First-principles data

dried amorphous SiO2, with strained, exposed Si and 1.4 free OH per nm², surface O atom (bonded to Si, and to Si of the adsorbate; 2.5 Å below the adsorbate-free surface's top heavy atom) beside reacted trisilylamine (split into H6NSi2 (on Si) and SiH3 (on O)), coverage 0.69 per nm²
functional: PBEsol ΔSCF on r²SCAN+rVV10 geometries
remark: its lab check passed, but had no case like this; one small patch, and a learned potential made the glass; the surface is metastable, as it has a lower form; other products may be lower
core-level O 1s binding energy (from the vacuum level of the adsorbate-free surface, calibrated to one measured line): 537.78 eV
core-level O 1s binding-energy shift (relative to the substrate's own line): -0.40 eV

InGaZnO4 in the amorphous phase, O atom (bonded to 2 Ga and 1 Zn; 3.50 Å from the defect) at interstitial H (charge -1; as a hydroxyl; nearest metals Zn at 2.3 Å, Ga at 2.4 Å, Zn at 2.6 Å, Ga at 2.7 Å and Zn at 2.7 Å)
functional: HSE06 on r²SCAN geometries
remark: such values missed their lab check; a learned potential made the glass; the structure isn't a minimum in HSE06; it may ionize in a larger cell; metals trap two of the electrons, and in HSE06 such forms are almost never as stable as charge +1; includes a lasting rearrangement of the glass
quadrupole coupling C_Q of ¹⁷O: 5.12 MHz